Simulation summary

formula & system & theory & remark & ε(+3/+2) − E$_{VBM}$, a-InGaZnO$_{4}$ [eV] \\
\hline
missing O atom with N added, near the boundary of amorphous SiO$_{2}$ on amorphous InGaZnO$_{4}$ & a-InGaZnO$_{4}$ side of interface 2, d = 2.2 Å & TASK & one site in one model; a metastable level in HSE06; the glass itself may hold the carrier; the defect moves or rebonds away from this site; includes a wider rearrangement of the stack; an unsure charge correction; the same calculation in HSE06 missed its lab check & 1.78 \\